Crystal & Space group & Functional & Remark & Result \\
\hline
IrPt2AgAl4 & Pmmm, #47 & r2SCAN meta-GGA & - & atomic volume 14.5 Å³/atom \\
HfSn2PtSe8 & P2/m, #10 & DFT-LDA & doubtful: it includes the strain energy of another functional's geometry & heat of formation -0.54 eV/atom \\
Cd4SnS5 & I4/mmm, #139 & AM05 & - & near-Fermi-level density of states (DOS, window half-width ≈ 0.2 eV) 0.107 states/eV per atom \\
SrCaMgPAs & Cmc21, #36 & GGA-PBEsol & - & G_VRH 30.08 GPa; polycrystalline Young's modulus (Hill) 74.15 GPa; Poisson's ratio (Hill) 0.233; vL (polycrystal) 5.052 km/s; polycrystalline shear wave velocity 2.982 km/s \\